Calculations on tellurium [Pm-3m] with LDA (remark: doubtful: it includes the strain energy of another functional's geometry) yield a relative energy vs. the P3221 polymorph of 16.08 meV per atom.

Calculations on GeSiN2O [P2_1] (+0.75% biaxial strain in the (100) plane) with r2SCAN yield an electron band mass of 0.42 mₑ.